First-principles data

compound  space group  functional  remark  ΔH_f [eV per atom]
GeC7  P-43m  PBEsol  doubtful: it includes the strain energy of another functional's geometry  0.72
trigonal NbWMo₂Se₈  P3m1, no. 156  PBE+D3(BJ)  -  -0.68